Calculated properties

When crystalline germanium (Fd-3m) with 6.8×10²⁰ cm⁻³ of zinc impurities occupying 1.56% of the lattice sites (periodic array of neutral dopants, at the undoped r2SCAN lattice, no spin-orbit coupling, conduction band edge taken at L) is calculated with TASK on r2SCAN geometries (remark: not checked against measurements), the no. of itinerant holes per dopant atom is 2. When the vacancy–Ta complex (V_O–Ta_Zr) in baddeleyite (ZrO2) (charge -3, on the O site with 3 Zr at 2.05 to 2.16 Å, atom: O with 3 Zr at 2.07 to 2.29 Å and 1 Ta at 2.15 Å, 2.1 Å from the defect) is calculated with r2SCAN ΔSCF (remark: such values missed their lab check), the O 1s binding energy shift with respect to the corresponding site in the pristine bulk is -0.69 eV, the O 1s XPS chemical shift vs. the mean of all oxygen sites in the defect-free crystal is -0.46 eV, the O 1s initial-state CLS vs. the equivalent site in defect-free bulk is -0.50 eV and the screening contribution to the O 1s binding-energy shift with respect to the corresponding site in the pristine crystal is -0.19 eV. When the splitting of adsorbed O2 into 2 adsorbed oxygen atoms on the iridium (111) surface carrying 1.2 cyclopentadienyl groups per square nanometer (1.61 nm² cell) is calculated with optB88-vdW//rev-vdW-DF2 (remark: not checked against measurements), the reaction energy relative to isolated adsorbed species, without coadsorbate interactions is -2.26 eV. When an O atom (bonded to 3 Ga; 2.69 Å from the defect) at interstitial H (charge -1; as H on metal; nearest metals Ga at 1.5 Å, Ga at 2.5 Å, Ga at 2.8 Å, Ga at 3.2 Å and Ga at 3.4 Å) in amorphous Ga2O3 is calculated with HSE06 on r2SCAN geometries (remark: such values missed their lab check; a learned potential made the glass; usually not the lowest form at this charge), the C_Q (e²qQ/h) of ¹⁷O is 5.51 MHz.